Calculated properties

| Crystal | Symmetry | Case | Method | Remark | Result |
|---|---|---|---|---|---|
| a-InZnO (In:Zn = 1:3) | - | O atom (of a hydroxyl; neighbours Zn at 1.96 Å (which has 4 O), In at 2.08 Å (5 O); H at 0.976 Å; 0.98 Å from the defect) at interstitial H (charge -1; as a hydroxyl; nearest metals Zn at 2.4 Å, Zn at 2.4 Å, In at 2.5 Å, In at 2.6 Å and Zn at 3.4 Å) | LAK ΔSCF on r2SCAN geometries | a learned potential made the glass; it may ionize in a larger cell; metals trap two of the electrons, and in HSE06 such forms are almost never as stable as charge +1; without the cell's charged background, about 0.2 eV higher per unit of positive charge | EB(O 1s) − ⟨EB(O 1s, defect-free film)⟩ 0.85 eV |
| amorphous HfO2 with 6.7 OH per nm² | - | C atom (bonded to 3 H and N; one of 8 alike) of intact adsorbed Hf(NMe2)4, coverage 0.84 per nm² | HSE06 ΔSCF on r2SCAN+rVV10 geometries | its lab check passed, but had no case like this; one small patch, and a learned potential made the glass; at best metastable, as a reacted form is lower; a bond of the surface opens | C 1s binding energy (referenced to the vacuum level of the adsorbate-free surface, calibrated to one measured line) 290.36 eV |
| amorphous In-Ga-Zn oxide (In:Ga:Zn = 1:1:4) | - | O atom (bonded to 1 In and 2 Zn; 2.93 Å from the defect) at an O vacancy holding two H (charge 0; as two H on metals; the missing O was bonded to 1 Ga and 2 Zn; nearest metals Zn at 1.8 Å, Zn at 1.9 Å, Ga at 2.4 Å, Zn at 3.3 Å and Ga at 3.3 Å) | LAK on r2SCAN geometries | such values missed their lab check; a learned potential made the glass | electric quadrupole coupling constant C_Q of the O-17 nucleus 3.89 MHz |
| the aqueous cleavage of the Si-Si bond of Si(OSiH3)(SiH3)(OH)-SiH3 (a cluster model of silicon with oxygen) by OH⁻ | - | 3 further explicit waters, etchant at 1 mol/L, associative path | ωB97M-V/C-PCM//B3LYP-D4 | this method missed its lab check | relative Gibbs energy of the post-reaction complex (25 °C, separated reactants as zero) -130.1 kJ mol⁻¹ |
| NiSi | Pnma | Mn on Ni's site | r²SCAN | not checked against measurements | ΔEf relative to the most stable Mn site (Ni-rich limit set by E_f = 0 for a native defect) 1.14 eV; ΔEf relative to the most stable Mn site (Si-rich limit set by E_f = 0 for a native defect) 0.00 eV; defect formation energy relative to the lowest-energy Mn site, with chemical potentials halfway between their extremes 0.00 eV |
| Au₃Sr₇ | P6₃mc, No. 186 | r2SCAN lattice parameters and atomic positions | r²SCAN | - | Sharvin conductance per unit area through the (0001) plane 0.200 ×10¹⁵ S/m²; Sharvin conductance per unit area through the (101̄0) plane 0.182 ×10¹⁵ S/m²; Sharvin conductance per unit area through the (112̄0) plane 0.183 ×10¹⁵ S/m²; Sharvin conductance per unit area through the (101̄1) plane 0.193 ×10¹⁵ S/m² |
| breaking of the Si-N bond in a cluster model of SiCN, Si(OH)₃-N(CH₃)₂, by HF with H₃O⁺ participation in the aqueous phase | - | 3 more waters included explicitly, 1 mol dm⁻³ etchant with its components already associated, proceeds associatively | ωB97M-V/SMD//B3LYP-D4 | this method missed its lab check; ωB97M-V's Si-N barriers are far below those from measured etch rates | largest free energy barrier at 25 °C measured from the reactants or any preceding minimum 32.5 kJ mol⁻¹; log10 of the per-bond transition state theory rate in s⁻¹ at 25 °C with 1 M preformed etchant complex 7.1 |
| bare (100) face of TiN | - | TiCl4 adsorbed on a full inhibitor layer of acetic acid (bound by AcOH → C2H3O2* + ½ H2; 5.6 per nm²), less one molecule per cell,, 1.78 nm² supercell | r2SCAN+rVV10 | - | closest Cl···Ti contact, Cl of the molecule to Ti of the surface 2.58 Å; precursor Ti height above the top non-hydrogen atom of the undisturbed layer -0.1 Å; Bader charge of the adsorbate -0.77 e |
| melt-quenched amorphous InGaZnO₄ (quench rate 3 K/ps) | - | Ga atom (neighbours O at 1.82, 1.87 and 1.90 Å; nearest metal Zn at 3.06 Å; 1.62 Å from the defect) with the most spin in its sphere at an O vacancy (charge +1; the missing O was bonded to 1 In, 1 Ga and 2 Zn; nearest metals Ga at 1.6 Å, In at 2.1 Å, Zn at 2.5 Å, Zn at 2.5 Å and Zn at 3.7 Å) | LAK on r2SCAN geometries | not checked against measurements; a learned potential made the glass; the isotropic part lacks core polarization; this form is never the stable one in HSE06 | isotropic average Tr(A)/3 of the ⁶⁹Ga hyperfine tensor 2399 MHz; ⁶⁹Ga hyperfine tensor principal component with the smallest absolute value 2321 MHz; ⁶⁹Ga hyperfine tensor eigenvalue of second-largest magnitude 2325 MHz; largest-magnitude principal value of the ⁶⁹Ga hyperfine tensor 2552 MHz |
| NiAl | Pm-3m | H trapped at a vacancy of Ni, H next to 1 Ni, including the vacancy's formation, H taken from H2 gas, removed Ni referred to the pure element | r2SCAN+rVV10 on rescaled r2SCAN geometries | not checked against measurements | solution energy E_sol excluding zero-point energy 1.48 eV; solution energy E_sol with r²SCAN ZPE 1.54 eV |
| a-Si₃N₄ with 4.3 NH₂/nm² and 4.3 NH/nm² | - | reaction Mo(CO)6 → MoC6O6(NH2)* (in which the surface's Si-N bond parts, with what it took from the surface in brackets) at a full inhibitor layer of butyltrihydroxysilane (bound by Si(nBu)(OH)3 + NH2* → SiC4H11O3* + NH3; 3.4 per nm²), less one molecule per cell,, 1.16 nm² supercell | HSE06-D3(BJ)//r2SCAN+rVV10 | not checked against measurements; its edge-sharing tetrahedra may be unusually reactive; one patch of a glass that a learned potential made; the reference layer relaxed to a lower form; the slab has a lower form | apparent activation energy relative to the separated reactants 1.35 eV; Ea from the adsorbed state 2.22 eV; TS energy on the inhibited surface relative to that on the uninhibited surface, each at its best site 0.47 eV; ΔE, separated reactants → adsorbed products 0.29 eV |
| SiH2N(C(CH3)(NCH3))(CH3) adsorbed on Sc/Si-terminated ScSi(010) (axes c < a < b) | - | - | rev-vdW-DF2 | the program warned about an electronic state | N–Si bond distance in the adsorbate 2.00 Å; longest Si–H bond in the adsorbed species 1.58 Å |